First-principles data

Task: estimate the HSE06 + spin-orbit coupling result for electrons in Cs2ZrO3 in Cmcm.
Answer: highest power factor over relaxation time (300 K) 8.2 ×10¹⁰ W/(m K² s), highest power factor over relaxation time (600 K) 23 ×10¹⁰ W/(m K² s) and highest power factor over relaxation time (900 K) 35 ×10¹⁰ W/(m K² s)